Calculated properties

Formula & Space group & System & Method & Remark & Result \\
\hline
MgZnSe2 & P-4m2 & Bi on Se's site, an ordered alloy & DD-RSH-CAM & a further charge may be stable; this method missed its lab check & maximum stable charge state 3 e; lower end of the stable charge-state range -1 e \\
wurtzite GaN & P6$_3$mc & beryllium–fluorine complex (BeGa–FN), total magnetic moment 1 μB for q = 0 and 0 μB for q = -1 & r2SCAN + one-dimensional multiphonon theory with HSE06 coupling & one charge is never the lowest (negative U); from an extrapolated curve; other routes probably dominate; such values missed their lab check badly, and real capture can be far faster & direct non-radiative multiphonon capture cross-section for holes at 300 K, defect initially in charge state -1 4.3e-18 cm² \\
RuCl₂(CO)₃ adsorbed on B-precovered Ru(0001) with 23.9 B atoms per nm² & - & in-plane cell area 1.59 nm² & rev-vdW-DF2 & this method missed its lab check on clean surfaces; an adsorbed state may be short-lived; the search may have missed a lower arrangement of the layer & adsorption energy (negative values indicate binding) -2.79 eV \\
Si2N2O & Cmc21 & O on N's site, net spin 0 μB at charge -1 and 1 μB at charge -2, in a metastable form at charge -2 & HSE06 & one charge is never the lowest (negative U); one charge would lose its carrier to a band; such values missed their lab check & Franck–Condon energy E$_{FC}$ in final charge state -1, from the ground-state geometry of initial charge state -2 1.89 eV; Huang-Rhys parameter for charge state -1, from the relaxed geometry of charge state -2 51; energy of the effective phonon mode at charge -1, 1D configuration coordinate for the -1/-2 transition 33 meV; energy of the effective phonon mode at charge -2, 1D configuration coordinate for the -1/-2 transition 29 meV; emission bandwidth at 0 K for hole capture by a center of charge -2 0.64 eV \\
amorphous InGaZnO$_4$ capped with amorphous SiO$_2$ & - & O atom (bonded to 1 H at 1.04 Å and 2 Ga at 1.84 to 1.98 Å; bonded to the added H; 4.6 Å into the amorphous InGaZnO4 from the interface) at a Ga vacancy with added 3 H (charge 0; 3.0 Å into the amorphous InGaZnO4 from the interface) in a stack & HSE06 ΔSCF & atoms' shifts narrowly missed their lab check; one small model of the interface; includes a wider rearrangement of the stack; an unsure alignment; atoms move off their sites & O 1s chemical shift from the average binding energy in the bulk-like region of the amorphous InGaZnO$_4$ in the absence of the defect 0.94 eV \\
Si & Fd-3m & S substituting for Si at an undissociated 60° dislocation, Burgers vector 1/2⟨110⟩, line along ⟨110⟩, glide plane (111), core structure: glide set, with a 5/7 ring and its core atoms paired along the line, one defect per 15.4 Å of line & HSE06 on r2SCAN geometries & the same calculation in r2SCAN missed its lab check & defect–dislocation interaction energy, attraction counted as positive, Fermi energy 0.23 eV above the valence band edge 1.08 eV; defect–dislocation interaction energy, attraction counted as positive, Fermi energy 0.73 eV above the valence band edge 1.90 eV \\
unsupported (-111) nanosheet comprising 6 cationic layers of m-ZrO$_2$ (P21/c) & - & Zr-site Nd doping in the second metal layer, 2 Nd and 1 vacant O site per 44 Å² of film, uncapped & r2SCAN+rVV10 & not checked against measurements; includes a move of the O vacancy to the surface; the k-mesh can miss a band edge; 4f levels left out & vacuum level on the side nearer the dopants minus the valence band edge energy 6.68 eV; ionization energy at the surface far from the dopants 6.84 eV; electron affinity (EA) at the face closest to the dopants 2.67 eV; surface electron affinity on the side of the slab furthest from the dopant atoms 2.83 eV; theoretical bandgap (counting any surface states) 4.0 eV \\
a free-standing (011) film of 8 cation layers cut from antipolar orthorhombic (Pbca) Hf0.5Zr0.5O2 & - & indexed on a 10.0 × 5.2 × 5.1 Å cell, Hf and Zr in alternate planes, with 3 H2O taken up on each face per 73 Å² cell & r2SCAN+rVV10 & not checked against measurements; sensitive to the arrangement of H & bond length averaged over cation layer 1 counting inward from the surface with the higher vacuum level E$_{vac}$ 2.095 angstrom; bond length averaged over cation layer 2 counting inward from the surface with the higher vacuum level E$_{vac}$ 2.142 angstrom; bond length averaged over cation layer 3 counting inward from the surface with the higher vacuum level E$_{vac}$ 2.140 angstrom; bond length averaged over cation layer 4 counting inward from the surface with the higher vacuum level E$_{vac}$ 2.141 angstrom; bond length averaged over cation layer 5 counting inward from the surface with the higher vacuum level E$_{vac}$ 2.141 angstrom; bond length averaged over cation layer 6 counting inward from the surface with the higher vacuum level E$_{vac}$ 2.140 angstrom \\
Cu3Au & Pm-3m & cleavage on the (100) plane, L12 structure, cut between atomic planes 1.87 Å apart, with Cu outermost on one side and Cu and Au on the other & r²SCAN & - & rigid decohesion energy at an opening of 0.15 Å 0.112 J/m2; rigid decohesion energy at an opening of 0.3 Å 0.337 J/m2; rigid decohesion energy at an opening of 0.45 Å 0.626 J/m2; rigid decohesion energy at an opening of 0.56 Å 0.855 J/m2; rigid decohesion energy at an opening of 0.6 Å 0.937 J/m2; rigid decohesion energy at an opening of 0.8 Å 1.341 J/m2 \\
SiO$_2$(101) (α-cristobalite, 4.9 single silanols/nm²) & - & band of the bend of NH bonded to Hf and N (the lower in wavenumber of 2 such; one mode per cell) at the reacting site after the step O-HfCl3* + Me2NNH2 → O-HfCl2(NHNMe2)* + HCl (earlier: HfCl4 binds at O-H and loses Cl as HCl), computational cell 1.6 nm² in area & PBEsol & such values missed their lab check in r2SCAN+rVV10; the product may have lower forms; less sure, as it couples to atoms that were held & harmonic frequency 346 1/cm \\
cubic GaP & - & silicon–vacancy complex (SiGa–VGa), charge 0, spin 1, about Cs symmetry, nucleus: P with 3 Ga at 2.35 Å, with the most spin, mean of 2 alike & r2SCAN on HSE06 geometries & the isotropic part lacks core polarization & ³¹P isotropic hyperfine interaction a$_{iso}$ 257 MHz; axial hyperfine parameter b of phosphorus-31 (with A∥ = a + 2b) 93.2 MHz \\
SiH$_2$I$_2$(ads) → SiHI$_2$(ads) + H(ads) on Si-terminated PtSi(011), axes b < a < c, at an I precoverage of 6.3 nm⁻² & - & slab area 1.58 × 10⁻¹⁴ cm² per cell & r2SCAN+rVV10//rev-vdW-DF2 & the same calculation in rev-vdW-DF2 missed its lab check on clean surfaces' barriers & transition-state energy relative to the gas-phase reactant 1.46 eV \\
RhCl(CO)₂* dissociation to RhCl(CO)* + CO* on CO-precovered Rh(211) (7.5 CO nm⁻²) & - & in-plane cell area 1.07 nm² & rev-vdW-DF2 & this method missed its lab check on clean surfaces' barriers; the saddle has no imaginary mode on a rigid slab; the saddle is mainly another motion than the bond's breaking & E$_{TS}$ − E$_{IS}$, with the adsorbed reactant as initial state 0.08 eV; ΔE$_a$,app (covered − clean), with gas-phase reference states 0.93 eV \\
the first intermediate in the aqueous cleavage of the Si-O bond of Si(OSiH3)(OH)2-OH (a cluster model of SiO2) by water & - & 3 further explicit waters, in pure water, associative path; at this point: adduct & B3LYP-D4/C-PCM & - & length of the Si–O bond to the leaving group 1.671 angstrom \\
amorphous indium gallium oxide with an atomic In:Ga ratio of 2:1 & - & O atom (bonded to 1 In and 2 Ga; 2.75 Å from the defect) at interstitial H (charge +1; as a hydroxyl; nearest metals In at 2.4 Å, In at 2.4 Å, In at 3.0 Å, Ga at 3.1 Å and Ga at 3.1 Å) & LAK on r2SCAN geometries & such values missed their lab check; a learned potential made the glass & C_Q(¹⁷O) 5.57 MHz \\
BN & F-43m & Mn on B's site, net spin 2 μB at charge +2 and 1 μB at charge +1 & HSE06 + one-dimensional multiphonon theory & other routes probably dominate; such values missed their lab check badly, and real capture can be far faster & direct non-radiative multiphonon capture cross-section for holes at 300 K, defect initially in charge state +1 3.8e-22 cm²; direct non-radiative multiphonon capture cross-section for holes at 150 K, defect initially in charge state +1 4.6e-23 cm²; direct non-radiative multiphonon capture cross-section for holes at 450 K, defect initially in charge state +1 9.9e-22 cm²; nonradiative hole capture coefficient at 300 K, direct multiphonon emission, for a centre initially in charge state +1 4.4e-15 cm³/s; activation energy of the hole capture cross section near 300 K for charge state +1 0.07 eV \\
aqueous-phase H$_2$O$_2$ oxidation of the Si(SiH$_3$)(OH)$_2$-SiH$_3$ cluster model of Si at its Si-Si bond & - & with 6 extra water molecules treated explicitly, 1 mol L⁻¹ etchant, oxidation via a multistep mechanism & ωB97M-V/C-PCM//B3LYP-D4 & this method missed its lab check; in ωB97M-V/SMD it lies below a neighboring minimum, so is no barrier from that side & free energy of TS1 (Si–O formation with H transfer) relative to the isolated reactants at 25 °C 71.4 kJ/mol \\
reaction Al(iPr-amd)I2* → AlI2* + iPr-amd* on Al/Cu-terminated η2-CuAl(001) (axes b < c < a) & - & iPr-amd: N,N'-diisopropylacetamidinate & r2SCAN+rVV10//rev-vdW-DF2 & this method puts whole depositions too far uphill & reaction energy for separately adsorbed reactants and products -0.10 eV \\
prereaction complex for gas-phase formation of InCl$_3$ and HF from InCl$_2$F and HCl by protonolysis & - & singlet state & PW6B95-D3(BJ)//ωB97X-D3(BJ) & not checked against measurements & ΔH(298 K) relative to separated reactants -40.9 kJ/mol \\
gas-phase abstraction pathway from SiH$_2$I$_2$ + NH$_2$ to SiHI$_2$ + NH$_3$ & - & - & ωB97M-V//ωB97X-D3(BJ) & - & 298 K reaction enthalpy -80.3 kJ/mol; reaction Gibbs energy Δ$_r$G at 100 °C and 1 bar -82.9 kJ/mol; reaction Gibbs energy Δ$_r$G at 200 °C and 1 bar -83.4 kJ/mol; reaction Gibbs energy Δ$_r$G at 300 °C and 1 bar -83.9 kJ/mol; reaction Gibbs energy Δ$_r$G at 400 °C and 1 bar -84.2 kJ/mol \\
gas-phase ion-pair formation e⁻ + Mo(NtBu)Cl → Mo(NtBu)⁺ + Cl⁻ + e⁻ & - & - & CCSD(T)//ωB97X-D3(BJ) & not checked against measurements; some of this molecule's thresholds have a large triples correction & thermochemical threshold at 0 K 7.47 eV \\
aqueous-phase silicon–nitrogen bond hydrolysis assisted by H$_3$PO$_4$ in silicon nitride modeled as the Si(OH)$_3$-NHSi(NH$_2$)$_3$ cluster & - & 3 additional explicit H₂O, etchant at 1 mol L⁻¹, associative reaction path & PBE0-D3(BJ)/SMD//B3LYP-D4 & this method missed its lab check & Gibbs free energy of TS4 (Si–N cleavage and H transfer) relative to the separated reactants at 25 °C 16.5 kJ/mol; free energy of the product complex with respect to the isolated reactants at 25 °C -52.4 kJ/mol \\
AlTi & P4/mmm & CuAu-type (L1_0), uniaxial strain along the (001) plane normal, no lateral relaxation & r²SCAN & run without spin, though a magnetic state lies lower at the highest stress; past the first instability in r2SCAN & strain energy at 42% tensile strain 897.3 meV per atom \\
bare α-Al2O3(1-102) & - & surface Al atom (bonded to 5 O, and to O of the adsorbate; 0.1 Å below the adsorbate-free surface's top heavy atom; one of 2 alike) beside intact adsorbed acetic acid, coverage 0.82 per nm² & r2SCAN on r2SCAN+rVV10 geometries & at best metastable, as a reacted form is lower & Bader charge on Al in the ground state 2.52 e; atoms-in-molecules (AIM) charge on Al with the core vacancy present and its charge counted 2.96 e; highest minus lowest initial-state Al 2p3/2 core-level shift (CLS) among like atoms 0.29 eV \\